Calculated properties

antiperovskite OPbSr3 by mBJ (remark: doubtful: so small a gap may close between the k-points) => calculated Eg 0.03 eV
wurtzite ZnS (space group P63mc), -1.2% biaxial strain in the (0001) plane by r2SCAN => calculated Eg 2.60 eV [expt.: unstrained ZnS (2H, P63mc): band gap 3.91 eV (2 K, gap at Gamma)]
tetragonal Se2Te (space group P43212), (110) biaxial strain, ε∥ = +2%, ε⊥ = 0 by HSE03 (remark: doubtful: the step to a band edge, which was taken from another method's bands, may not hold here) => calculated Eg 1.05 eV
cubic ordered Zn0.25Cd0.75S (space group P-43m), P-43m site ordering by PBEsol => calculated Eg 1.05 eV